cubic In4Ni12N3 [Im-3m]; r²SCAN; ρ 9.08 g/cm3; energy above the convex hull of competing phases 14 meV per atom; cohesive energy 4.32 eV atom⁻¹; DOS at E_F 0.30 per eV per atom
triclinic In11GdGe6Te36 [P1]; r2SCAN+rVV10; ρ 5.30 g/cm3; energy above the convex hull of competing phases 136 meV per atom; cohesive energy 2.93 eV atom⁻¹